{"compound": "bismuth indium telluride Bi3InTe6", "system": "atomically thin sheet", "method": "PBEsol", "mean distance to the nearest neighbour [Å]": 3.012, "height between the outermost atoms [Å]": 7.435, "lattice constant a [Å]": 4.316, "lattice constant b [Å]": 7.458, "mean distance from the In site to its 6 nearest neighbours [Å]": 3.018}
{"compound": "TaNb2P3", "space_group": "Fdd2", "system": "+4.5% shear strain between [010] and [001]", "method": "r2SCAN", "mean distance to the nearest neighbour [Å]": 2.509, "shortest distance from P to its first shell of neighbours [Å]": 2.508, "longest distance from P to its first shell of neighbours [Å]": 2.564}
{"compound": "Nd2HgGeO6", "space_group": "P4/mmm", "system": "lattice parameters set to Nd2HgSiO6 values", "method": "PBEsol", "mean distance to the nearest neighbour [Å]": 2.069, "mean distance from the Ge site to its 2 nearest neighbours [Å]": 1.753}
{"compound": "niobium carbide Nb5C6", "space_group": "P6_3/mcm", "system": "+1.8% [11-20]/[0001] shear strain", "method": "r2SCAN", "mean distance to the nearest neighbour [Å]": 2.193, "shortest distance from Nb to its first shell of neighbours [Å]": 2.185, "longest distance from Nb to its first shell of neighbours [Å]": 2.242}